First-principles data

Compound & Space group & Case & Theory & Remark & Result \\
\hline
Fe$_{2}$NiGa inverse Heusler alloy & - & (110) face, film thickness 8.0 Å & HSE06 & - & calculated band gap 0.00 eV \\
Hf$_{2}$Fe$_{3}$Sn & P6$_{3}$/mmc, #194 & - & WC & - & density of states within about 0.4 eV of the Fermi level 0.671 states/eV per atom; spin polarisation near the Fermi level -7.24 %; largest spin moment on one atom 1.735 μB \\
In$_{2}$Al$_{2}$BAs$_{5}$ & R3m, #160 & (11$\bar{2}$0) face, film thickness 8.0 Å & HISS & - & calculated smallest direct gap 2.029 eV \\
Ba$_{2}$PtNi & R3m, #160 & (11$\bar{2}$0) face, film thickness 8.6 Å & r2SCAN & - & density of states within about 0.2 eV of the Fermi level 0.681 states/eV per atom; spin polarisation near the Fermi level -11.22 %; largest spin moment on one atom 0.381 μB \\
VNi2Ga & P4/mmm & (110) surface, 5.6 Å film & LDA & - & density of states within about 0.2 eV of the Fermi level 0.978 states/eV per atom \\
VCrPd14 & P4/mmm & neutral Pd vacancy (site 4 of 5), 32-atom cell & HSE06 & - & density of states within about 0.4 eV of the Fermi level 0.588 states/eV per atom; spin polarisation near the Fermi level 39.46 %; largest spin moment on one atom 3.444 μB \\
ordered Rb$_{0.5}$K$_{0.5}$LiSe & P4mm, #99 & Bi substituting for Se (Bi$_{\mathrm{Se}}$) (site 2 of 2), 1 of 8 replaced & PBEsol & - & net spin moment of the cell 1 μB; largest spin moment on one atom 0.348 μB \\
BaPdO$_{3}$ & P6$_{3}$mc, #186 & (10$\bar{1}$0) face, film thickness 14.7 Å & PBEsol & - & ionization potential 3.85 eV \\
Ba$_{4}$IrCuZn$_{2}$ & P$\bar{6}$m2, #187 & (11$\bar{2}$0) face, film thickness 4.4 Å & GAM & - & work function 2.52 eV \\
Hf$_{2}$ZrO & Pnna, #52 & (110) face, film thickness 9.4 Å & MS1 & - & calculated band gap 0.00 eV \\
In$_{2}$AlAs$_{3}$ & P2$_{1}$, #4 & - & r2SCAN & - & lattice constant a 4.199 Å; lattice constant b 6.913 Å; lattice constant c 11.12 Å \\
1T-platinum(IV) selenide & P$\bar{3}$m1, #164 & Be substituting for Pt (Be$_{\mathrm{Pt}}$), 1 of 9 replaced & HSE06+D3(BJ) & - & density of states within about 0.4 eV of the Fermi level 0.186 states/eV per atom \\
Rb$_{4}$CdP$_{2}$ & R$\bar{3}$m, #166 & - & PBEsol & - & energy of formation -0.31 eV per atom \\
In3Al2P4As & C2 & (100) surface, 4.5 Å film & mTASK & - & ionization potential 5.55 eV \\
Ba$_{2}$LaRh & P4/nmm, #129 & (100) face, film thickness 12.3 Å & LDA & - & work function 2.59 eV \\
Ba2Cu3AuP8 & C2 & - & HSE06 & doubtful: it includes the strain energy of another functional's geometry & energy of mixing from BaAu2P4 and BaCu2P4 in the Fddd structure -0.391 meV/atom \\
MgHgS2 & Cm & - & HISS & - & mean electron mass 0.20 electron masses \\
YSc3In2N6 & P3m1 & O substituting for N (site 1 of 6), 1 in 24 & r2SCAN & - & calculated widest gap near the Fermi level 0.948 eV; calculated gap between filled and empty levels 0.000 eV \\
LaY3In2 & Pmc21 & (110) surface, 14.0 Å film & HSE12 & - & density of states within about 0.2 eV of the Fermi level 0.543 states/eV per atom \\
CrSi2-type niobium digermanide & - & (0001) face, film thickness 9.0 Å & PBEsol & - & work function 4.26 eV \\
potassium tetrafluoropalladate(II) (K$_{2}$PdF$_{4}$) & C2/m, #12 & (110) face, film thickness 10.0 Å & LDA & - & ionization potential 4.79 eV \\
NaCl-type tin(II) selenide & - & As substituting for Se (As$_{\mathrm{Se}}$), 1 of 16 replaced & LDA & - & calculated gap between filled and empty levels 0.000 eV \\
PtInF$_{6}$ & C2/m, #12 & Zn substituting for In (Zn$_{\mathrm{In}}$), 1 of 4 replaced & HSE06+D3(BJ) & doubtful: the cell isn't fully relaxed & substitution energy -0.40 eV \\
Y$_{3}$Fe$_{2}$Co$_{6}$Ni & C2/m, #12 & neutral vacant Fe site (Va$_{\mathrm{Fe}}$), 36-atom host supercell & r2SCAN+rVV10 & - & density of states within about 0.4 eV of the Fermi level 0.802 states/eV per atom; spin polarisation near the Fermi level -49.86 %; net spin moment of the cell 36.69 μB; largest spin moment on one atom 2.897 μB \\
InGeTe$_{3}$ & P2$_{1}$/m, #11 & (010) face, film thickness 6.4 Å & WC & doubtful: it includes the strain energy of another functional's geometry & surface energy 0.43 J/m² \\
Ca$_{3}$Mg$_{2}$In$_{2}$ & Immm, #71 & (001) face, film thickness 10.5 Å & HSE12s & - & calculated band gap 0.00 eV \\
Hg$_{5}$O$_{4}$Br$_{2}$ & Ibam, #72 & In substituting for Hg (In$_{\mathrm{Hg}}$) (site 1 of 3), 1 of 20 replaced & LDA & doubtful: it includes the strain energy of another functional's geometry & substitution energy -2.34 eV \\
ordered Sr$_{0.5}$Ca$_{0.5}$AuGa & P$\bar{3}$m1, #164 & (11$\bar{2}$0) face, film thickness 4.6 Å & r2SCAN & doubtful & density of states within about 0.2 eV of the Fermi level 0.631 states/eV per atom \\
Rh3In & I4/mmm & (100) surface, 7.9 Å film & LDA & - & calculated band gap 0.00 eV \\
MnCu2In & Fm-3m & Ti substituting for Mn, 1 in 8 & PBEsol & doubtful & net spin moment of the cell 25.72 μB \\
Ga$_{2}$AlN$_{2}$As & P3m1, #156 & Cd substituting for Al (Cd$_{\mathrm{Al}}$) (3-fold site), 1 of 6 replaced & PBEsol & - & density of states within about 0.4 eV of the Fermi level 0.099 states/eV per atom \\
SrPbAl2O6 & Fm-3m & - & PBEsol & - & volume 10.7 Å³ per atom \\